Calculated properties

HISS run on Ca3Ir2Si4 (C2/m), neutral Ir interstitial, 27-atom cell finished: density of states within about 0.4 eV of the Fermi level = 0.263 states/eV per atom
LDA run on (100) Ba₂Ag₂CoO₂Se₂ surface (I4/mmm), thickness t = 6.0 Å finished: work function = 3.61 eV
r2SCAN run on Ba₅Al₅Sn (P6̄m2), Hg_Al center (4-fold site), 1 of 20 replaced finished: lattice constant a = 6.123 Å, lattice constant c = 11.18 Å, mean distance from the doped site to its 4 nearest neighbours = 2.724 Å, change in volume per atom = 1.103 %
r2SCAN run on Sc3ZnGa3Ge2 (P-62m) finished: formation energy = -0.59 eV per atom
LDA run on KTaO3 (C2/m), Ti substituting for Ta (5-fold site), 25% Ti finished: net spin moment of the cell = 1 μB, largest spin moment on one atom = 0.184 μB
HSE06 run on Ag2CuSnS4 (I-4), Al substituting for Sn, 1 in 4 finished: density of states within about 0.4 eV of the Fermi level = 0.513 states/eV per atom
SG4 run on Sc₃Pd₂Ni (P3̄m1) finished: density of states within about 0.4 eV of the Fermi level = 0.724 states/eV per atom
r2SCAN run on (112̄0) Y₂SnC surface (R3̄m), thickness t = 3.6 Å finished: surface energy = 1.08 J/m²
MVS run on Ga₄SeSTe₄ (Cm) (remark: doubtful) finished: hole mass (harmonic mean over directions) = 0.581 m_e
r2SCAN run on Ta7Ir6 (R-3m) finished: formation energy = -0.57 eV per atom
r²SCAN+D3(BJ) run on Zr₂TiS₆ (P3̄m1) finished: lattice constant a = 3.592 Å, lattice constant c = 17.34 Å
WC run on MgSc2Pd3 (P-3m1), (10-10) surface, 4.0 Å film finished: work function = 3.15 eV
rVV10 run on NbW₃Se₆Te₂ (Pm), Mo_W center (site 1 of 3), 1 of 6 replaced finished: density of states within about 0.4 eV of the Fermi level = 0.341 states/eV per atom
LDA run on Pd4Cu5 (Immm), (001) surface, 10.6 Å film finished: work function = 5.34 eV
PBEsol+DMFT run on Mg11MnB4N12 (Cm), close pair finished: largest lasting moment of a d shell in the paramagnet = 4.394 μB, largest instantaneous moment of a d shell = 4.467 μB
r2SCAN run on CrWN₂ (Cm), Mo_W center, 1 of 8 replaced (remark: doubtful: it includes the strain energy of another functional's geometry) finished: substitution energy = -0.34 eV